| crystal | symmetry | case | method | remark | result |
|---|---|---|---|---|---|
| InAlP2 | P-4m2 | substitutional ruthenium on the indium site (Ru_{In}), dopant-favourable growth limit, (Δμ_Ru, Δμ_In) = (-0.72, -0.09) eV with respect to the elements | r2SCAN with HSE06 band edges | not checked against measurements | formation energy at the VBM for charge state +2 1.75 eV; formation energy at the VBM for charge state +1 1.60 eV; formation energy at the VBM for charge state 0 2.54 eV; formation energy at the VBM for charge state -1 4.07 eV; formation energy at the VBM for charge state -2 6.18 eV; energy of defect formation with the Fermi level at the gap centre 2.54 eV |
| amorphous-phase In2O3 | - | O atom (bonded to 4 In; to 3 In without the defect; 2.72 Å from the defect) at an O vacancy (charge +2; the missing O was bonded to 4 In; nearest metals In at 2.3 Å, In at 2.5 Å, In at 2.5 Å, In at 2.7 Å and In at 3.7 Å) | HSE06 on r2SCAN geometries | such values missed their lab check; a learned potential made the glass | ¹⁷O C_Q -2.44 MHz |